Calculated properties

Q: What does DFT (PBEsol) give for In5PSb4 (R3m) (-3% biaxial strain in the (0001) plane)?
A: The lowest ω_opt(Γ) (< 0 if imaginary) is 24.16 cm^-1.

Task: estimate the DFT (PBEsol) result for HfOSc2V (P4/mmm, no. 123) (remark: not the ground state).
Answer: elastic stiffness c13 85.28 GPa, elastic stiffness c33 198.1 GPa, elastic stiffness c44 87.08 GPa, largest single-site spin moment (m_max) 1.272 μ_B, Poisson's ratio (Voigt–Reuss–Hill average) 0.266 and polycrystalline longitudinal sound velocity 5.562 km/s

Q: What does GAM give for trilithium phosphate (Li3PO4) (I-42m, no. 121)?
A: The polycrystalline shear modulus in the Voigt-Reuss-Hill approximation is 43.93 GPa, the Hill Young's modulus E_H is 109.0 GPa, the elastic stiffness c11 is 116.6 GPa, the elastic stiffness c12 is 38.22 GPa and the elastic stiffness c13 is 54.83 GPa.

Q: What does DFT (PBEsol) give for magnesium hexafluorotitanate (MgTiF6) (C2/m, no. 12) (remark: without LO-TO splitting)?
A: The maximum zone-center phonon frequency (no LO-TO splitting) is 665 cm^-1.

Task: estimate the r2SCAN meta-GGA result for As3Ga5N2 (R3m, no. 160) (at 3 GPa).
Answer: a-axis lattice constant 3.656 Å, lattice parameter c 45.08 Å, theoretical density 5.742 g/cm³, average nearest-neighbor distance 2.152 Å, minimum first-shell coordination distance d_min of Ga 1.922 Å and largest Ga–ligand distance in the first coordination shell 2.415 Å

Q: What does DFT (PBEsol) give for GaN4Sc3 (C2/m, no. 12)?
A: The maximum phonon frequency at Γ (simulation cell) is 641.8 cm^-1.

Q: What does HISS give for Co2YZn (R3m, no. 160) (remark: doubtful: it relaxed to a cell whose proportions differ from the given one's by over 8%)?
A: The calculated bandgap energy is 0.00 eV.

Q: What does MACE-MPA-0 (machine-learned potential) give for La2Rh3Pt (R-3m)?
A: The atomic volume is 19.4 A^3/atom.

Q: What does TM give for Nb5W2 (R-3m, no. 166)?
A: The D(E) averaged from about 0.2 eV below to about 0.2 eV above E_F is 1.006 states/eV per atom.

Q: What does HSE06 hybrid DFT give for praseodymium chromite (PrCrO3) (R-3c, no. 167)?
A: The net magnetization is 1.00 Bohr magnetons per atom.

Task: estimate the HSE12s result for Ni2Sc2Si (Immm, no. 71).
Answer: atomic volume 15.2 A^3/atom

Q: What does TPSSh give for Li3SbS4 (I-42m)?
A: The calculated bandgap energy is 3.13 eV.

Q: What does SOGGA11 give for CNb2Si2Sr (P4/mmm, no. 123)?
A: The elastic stiffness c33 is 167.0 GPa, the elastic stiffness c44 is 69.11 GPa, the Poisson's ratio (Voigt–Reuss–Hill average) is 0.237, the polycrystalline longitudinal sound velocity is 6.417 km/s, the transverse elastic wave velocity in the polycrystal is 3.766 km/s and the Debye temperature (elastic) is 470.4 K.

Q: What does SevenNet-l3i5 (machine-learned potential) give for NiRhAl2 (P3m1)?
A: The compression modulus is 118 GPa.

Task: estimate the DFT (PBEsol) result for 27R-silicon carbide.
Answer: lowest ω_opt(Γ) (< 0 if imaginary) 98.39 cm^-1

Task: estimate the SevenNet-l3i5 (machine-learned potential) result for Hf4STe (Amm2, no. 38).
Answer: atomic volume 21.5 A^3/atom